Computed values

With RPBE, we obtain for ordered Cd₀.₅Zn₀.₅Se₀.₅Te₀.₅ (P3m1) a lowest Γ-point phonon frequency excluding acoustic modes (imaginary reported as negative) of 35.70 cm-1. Calculations on ordered In₀.₆₂₅Al₀.₂₅Ga₀.₁₂₅S (C2) with PET-OMat-S (machine-learned potential) yield a lowest Γ-point phonon frequency excluding acoustic modes (imaginary reported as negative) of -25.05 cm-1.